First-principles data

Crystal  Space group  System  Method  Remark  Result
interstitial O in a stack of orthorhombic Hf0.5Zr0.5O2 between TiN(111) electrodes with 5.6 more O per nm²  -  5.5 Å from the electrode's outer plane at interface 1, in the orthorhombic Hf0.5Zr0.5O2, 6.3×10¹³ per cm²  LAK  one site in one model; the oxide holds a little charge at the Fermi level  charge state at the electrode's Fermi level -2 e
AlH(CH3)Cl adsorbed on the Al/Sc termination of Al3Sc(111)  -  -  rev-vdW-DF2  some starts fell apart, so it may be short-lived  shortest bond from adsorbate Al to surface Al 2.64 Å; shortest bond from adsorbate Al to surface Sc 3.10 Å; shortest bond from adsorbate Cl to surface Sc 2.61 Å; shortest bond from adsorbate H to surface Al 1.79 Å; Al-C bond length within the adsorbate 1.96 Å; C-H bond length within the adsorbate 1.10 Å
H:Si(100)-2×1 with both atoms of every dimer singly terminated  -  reaction Si-H* + AlMe2Cl → Si-AlMeCl* + CH4 (ligand exchange on a hydrogen-ended surface), 1.18 nm² cell  HSE06-D3(BJ)//r2SCAN+rVV10  its k-points omit Γ, so the gap may be too wide  lowest unoccupied level of the slab (after the step, with any gaseous product gone, relative to vacuum) -3.33 eV
SiH2Cl2 adsorbed on Si-terminated C54-TiSi2(111) precovered with 10.3 Cl per nm²  -  1.36 nm² cell  r2SCAN+rVV10//rev-vdW-DF2  the same calculation in rev-vdW-DF2 missed its lab check on clean surfaces; the surface itself rearranges; the layer rearranges into a lower form than its reference; an adsorbed state may be short-lived; the layer has a lower arrangement that the search missed; may include a further rebuilding of the surface; it binds differently on the clean surface  change in adsorption energy from the clean surface (positive if weaker) 0.18 eV
hexagonal gallium nitride  P63mc  Se_N at a perfect a-type screw dislocation in the basal plane, Burgers vector 1/3⟨11-20⟩, line along ⟨11-20⟩, core structure: shuffle set, in the middle of a six-membered ring, one defect per 12.7 Å of line  r2SCAN  -  distance from Se to its nearest atom (in the bulk, charge +1) 2.32 Å; Löwdin charge of Se (in the bulk, charge +1) 0.02 e
monoclinic hafnium oxide  -  V(Hf), net spin 0 μB at charge -2 and 1 μB at charge -3, in a metastable form at charge -2  HISS  one charge is never the lowest (negative U); a lower electronic state was found; one vibration describes it poorly; such values missed their lab check  Huang Rhys factor (charge -2, from the geometry of charge -3) 63; effective phonon energy (charge -2, along the -2/-3 configuration coordinate) 46 meV; Huang Rhys factor (charge -3, from the geometry of charge -2) 170; effective phonon energy (charge -3, along the -2/-3 configuration coordinate) 28 meV
pristine rutile TiO2(110) after adsorption of 2.6 HBr/nm²  -  1.15 nm² cell  r2SCAN+rVV10  sensitive to the slab's thickness  number of broken back bonds in the cell 0.0
As-terminated In0.5Ga0.5As(001)/Al2O3 heterostructure  -  model's 2 As atoms bonded to one Al, one Ga, one H and one In in the In0.5Ga0.5As in a stack  PBEsol on HSE06 geometries  atoms' shifts narrowly missed their lab check; one small model of the interface; the alloy is an ordered stand-in  mean initial-state As 3d binding-energy shift (relative to the mean line inside the In0.5Ga0.5As) 0.16 eV; lowest initial-state As 3d binding-energy shift (relative to the mean line inside the In0.5Ga0.5As) 0.02 eV; highest initial-state As 3d binding-energy shift (relative to the mean line inside the In0.5Ga0.5As) 0.30 eV
amorphous InGaZnO4 of low density (5.53 g/cm³)  -  In atom (neighbours O at 2.06, 2.10 and 2.16 Å; nearest metal In at 3.28 Å; 2.38 Å from the defect) with the most spin in its sphere at an O vacancy (charge +1; the missing O was bonded to 3 In and 1 Ga; nearest metals Ga at 2.2 Å, In at 2.3 Å, In at 2.4 Å, In at 2.8 Å and In at 3.0 Å)  r2SCAN  a learned potential made the glass; this form is never the stable one in HSE06  net s spin on the atom (in its PAW sphere) 0.165 electrons; net p spin on the atom (in its PAW sphere) 0.103 electrons; net d spin on the atom (in its PAW sphere) -0.006 electrons
the gas-phase ion-pair formation e⁻ + InOBr → InO⁺ (as loosely held pieces) + Br⁻ + e⁻  -  -  PBE0-D3(BJ)//ωB97X-D3(BJ)  not checked against measurements  thermochemical threshold energy at 0 K 8.30 eV
gaseous Si2Cl6  -  name: hexachlorodisilane (HCDS)  ωB97M-V//ωB97X-D3(BJ)  -  Cl 3p share of the orbital emptied by vertical ionization 68 %; Si 3p share of the orbital emptied by vertical ionization 17 %; Si 3s share of the orbital emptied by vertical ionization 8 %; share of the orbital emptied by vertical ionization that lies outside the free atoms' occupied shells 6 %; root-mean-square radius of the orbital emptied by vertical ionization 2.4 Å
reaction CH3C(CH2)CH2* + O* → tmm* + OH* on Mo(111)  -  tmm: trimethylenemethane  r2SCAN+rVV10//rev-vdW-DF2  the same calculation in rev-vdW-DF2 missed its lab check  activation barrier from the separately adsorbed reactants 0.79 eV